DFT results

According to r2SCAN meta-GGA, BaCaIrGa (R3m, No. 160) has an E_form of -0.49 eV atom⁻¹. According to PBEsol+D3(BJ), NaInTe2 (R-3m, No. 166) has an E_form of -0.51 eV atom⁻¹. At the DFT-LDA level, InSbGeS4 (R3m, No. 160) (remark: doubtful: it includes the strain energy of another functional's geometry) shows an E_form of -0.45 eV atom⁻¹. According to PET-OMat-S (machine-learned potential), GaAl2N2P (Cm, No. 8) has an E_form of -0.75 eV atom⁻¹. According to SCAN, Pd6Ag2B (Fm-3m, No. 225) (remark: doubtful: it includes the strain energy of another functional's geometry) has an E_form of -0.21 eV atom⁻¹. According to BEEF-vdW, Hf3Nb3Au2 (R32, No. 155) has an E_form of -0.19 eV atom⁻¹. At the r2SCAN+D3(BJ) level, YGaSe3 (R3m, No. 160) shows an E_form of -1.40 eV atom⁻¹. According to MS2, NiCu3Mg2 (P-3m1, No. 164) (remark: doubtful: it includes the strain energy of another functional's geometry) has an E_form of 0.20 eV atom⁻¹. At the PET-OMat-S (machine-learned potential) level, In3GaP2Sb2 (C2/m, No. 12) shows an E_form of 0.05 eV atom⁻¹. According to r2SCAN meta-GGA, Ba4PBiO (I4mm) has an E_form of -1.70 eV atom⁻¹. At the r2SCAN meta-GGA level, LiTlInNbTe4 (I222, No. 23) shows an E_form of -0.49 eV atom⁻¹. According to r2SCAN+D3(BJ)-ATM, InGa6P7 (Imm2) has an E_form of -0.49 eV atom⁻¹. According to DFT-LDA, Rb2ZrClI3Br2 (Cm, No. 8) has an E_form of -1.85 eV atom⁻¹. At the SevenNet-l3i5 (machine-learned potential) level, Ti2SiGe (Cmmm) (remark: doubtful: it relaxed to a cell whose proportions differ from the given one's by over 8%) shows an E_form of -0.53 eV atom⁻¹. According to r2SCAN meta-GGA, RuTi2 (I4/mmm, No. 139) has an E_form of -0.57 eV atom⁻¹. At the HSE06 hybrid DFT level, ZrNbS3Te (P3m1, No. 156) (remark: doubtful: it includes the strain energy of another functional's geometry) shows an E_form of -1.16 eV atom⁻¹. According to r2SCAN meta-GGA, Sr6AsP3 (Cm, No. 8) (remark: doubtful: it relaxed to a cell whose proportions differ from the given one's by over 8%) has an E_form of -1.27 eV atom⁻¹. According to r2SCAN+SOC, K4H3F (I4/mmm) has an E_form of -0.94 eV atom⁻¹. At the DFT-LDA level, YMoC2 (P6_3/mmc, No. 194) (remark: doubtful: it includes the strain energy of another functional's geometry) shows an E_form of -0.28 eV atom⁻¹. According to RPA@r2SCAN, Li2Ca4PNSe2 (I4/mmm, No. 139) has an E_form of -1.32 eV atom⁻¹. At the r2SCAN meta-GGA level, Ta4Nb2C5N (Cm, No. 8) shows an E_form of -0.46 eV atom⁻¹. At the RPA@r2SCAN level, LaAgAs (P-6m2) (remark: doubtful: it includes the strain energy of another functional's geometry) shows an E_form of -0.85 eV atom⁻¹. According to PBEsol+D3, Cs2FCl (R-3m, No. 166) has an E_form of -2.40 eV atom⁻¹. According to HSE06 hybrid DFT, TiVZn4 (F-43m) (remark: not the ground state) has an E_form of -0.19 eV atom⁻¹. According to HSE06 hybrid DFT, InNiSn (P4_2/mmc, No. 131) has an E_form of -0.09 eV atom⁻¹. At the RPA@PBEsol level, MnRuCoAl (F-43m, No. 216) (remark: doubtful: it includes the strain energy of another functional's geometry) shows an E_form of -0.30 eV atom⁻¹. According to HSE06 hybrid DFT, La3Ga (I4/mmm) (remark: doubtful: it includes the strain energy of another functional's geometry) has an E_form of -0.24 eV atom⁻¹. According to MACE-MPA-0+D3(BJ) (machine-learned potential), Au2AlAsS4 (P1) has an E_form of -0.30 eV atom⁻¹. At the r2SCAN meta-GGA level, MgCd2Hg2O5 (P1, No. 1) shows an E_form of -1.12 eV atom⁻¹. According to MACE-MPA-0 (machine-learned potential), ScPtPdIn (F-43m) has an E_form of -0.90 eV atom⁻¹. At the DFT (PBEsol) level, YZr2Rh (P4mm, No. 99) shows an E_form of -0.36 eV atom⁻¹. At the DFT-LDA level, Mg2ZrIn5 (C222) (remark: doubtful: it includes the strain energy of another functional's geometry) shows an E_form of -0.13 eV atom⁻¹.